We ran r²SCAN+SOC on the (100) surface of Ca2Pd2Bi (space group C2/c) (4.9 Å film) (remark: doubtful: it includes the strain energy of another functional's geometry) and found that its surface energy σ is 0.89 J m⁻². We ran HSE06 on the NaTl2CrCl6 (11-20) surface (space group P-3m1, #164) (10.3 Å slab) and found that its maximum spin magnetic moment on a single atom is 2.883 μB. We ran PBEsol on the Zr3MoAl2N2 (11-20) surface (space group P3m1, #156) (7.9 Å slab) and found that its work function is 3.27 eV. We ran PBEsol on a Pd atom occupying a Ru lattice site in rutile-type ruthenium(IV) oxide (1 of 8 replaced) and found that its energy of substitution is 1.55 eV. When a neutral In vacancy in MgLaZnIn2 (space group I-4m2, #119) (supercell size: 25 atoms, reference: pure elements) is calculated with LDA (remark: doubtful: it includes the strain energy of another functional's geometry), the formation energy is 1.15 eV. When the ScBiSe3 (010) surface (space group P2_1/m, #11) (7.9 Å slab) is calculated with r²SCAN, the ionization energy is 5.79 eV. We ran MACE-MPA-0+D3(BJ) (machine-learned potential) on a Gd atom occupying a Bi lattice site (6-fold site) in beta-bismuth niobate (1 of 4 replaced) and found that its energy of substitution is -5.72 eV. We ran HSE06+D3(BJ) on PtNb2Se6 (space group C2/m) (remark: doubtful: it includes the strain energy of another functional's geometry) and found that its enthalpy of formation is -0.79 eV per atom. When Hf2CrB6 (space group P6/mmm) is calculated with r²SCAN, the net magnetization is 0.24 Bohr magnetons per atom. We ran HISS on Hf4NO (space group P2_1/c, #14) and found that its calculated bandgap is 0.00 eV. When the RbAg3Te2 (110) surface (space group C2/m, #12) (8.7 Å slab) is calculated with HISS+SOC, the E_vac − E_CBM is 2.62 eV. When the La3Ti2N6 (101) surface (space group I4/mmm, #139) (3.9 Å slab) is calculated with SevenNet-0 (machine-learned potential), the surface energy σ is 0.91 J m⁻². When MgBe3Ge4P8 (space group C2, #5) is calculated with HSE06, the enthalpy of formation is -0.31 eV per atom. When a neutral Ga vacancy (9-fold site) in CoGa5 (space group I4/mcm, #140) (24 atoms/cell) is calculated with r²SCAN, the average DOS within approximately ±0.4 eV of the Fermi level is 0.366 states/eV per atom. We ran PBEsol on Ag6GeSO8 (space group I41/amd) and found that its enthalpy of formation is -0.75 eV per atom. When a neutral W-on-Mo antisite in W5Mo2 (space group R-3m) (28-atom cell) is calculated with PBEsol, the average DOS within approximately ±0.4 eV of the Fermi level is 0.523 states/eV per atom.